Calculated properties

Compound	Space group	System	Method	Result	measured
TiNi2Zn	P4/mmm	-	MS0	formation energy per atom -0.4 eV per atom	-
Ni1 Pt3	#129	-	DFT-PBEsol	magnetization M 0.2 μB per atom	-
O	#136	P = 8 GPa	SOGGA	reflectance R at λ = 589 nm 4.111 %; optical constant n at 589 nm 1.509; extinction coefficient κ (λ = 589 nm) 0.006; optical constant n at 193 nm 1.913; extinction coefficient κ (λ = 193 nm) 0.569	O2 (solid) at ambient pressure: refractive index 1.25 (4 K)
Pd1 Sn1 V6	#143	-	PET-OMAD-S (machine-learned potential)	shear modulus (VRH average) 61.86 GPa; Hill-averaged Young's modulus 166.6 GPa; c11 257.0 GPa; c12 133.7 GPa; c13 150.1 GPa; c33 251.0 GPa	-
Cr4 Hf1 Zr1	#164	-	HISS	density of electronic states g(E) within roughly 0.4 eV on either side of the Fermi level 0.513 states/eV per atom	-
S1 Se2 Y2	#12	-	CAM-B3LYP	calculated smallest direct gap 5.489 eV	-
Ga1 O4 Sb1	#12	+2.25% [010]/[001] shear strain	DFT-r2SCAN	electron band mass 0.25 m_0	-
CO2-III	#64	P = 2 GPa	DFT (LDA)	hole conductivity effective mass (directional harmonic mean) 2.089 m_0	-
Ba2WCuO6	I4/mmm	-1% biaxial strain in the (001) plane	SevenNet-0 (machine-learned potential)	E_strain 1.893 meV/atom; average in-plane stress (σ_xx + σ_yy)/2 (tensile > 0) -2.212 GPa	-
Bi2 Ca1 Hf1 O6	#187	-	WC	calculated smallest direct gap 0.728 eV	-
Co1 Mg2 Sc2	#139	P = 8 GPa	DFT-PBEsol	atomic volume 18 A^3/atom	-
Cd4 Mg1 O5	#87	-	DFT-r2SCAN	formation energy per atom -1.6 eV per atom	-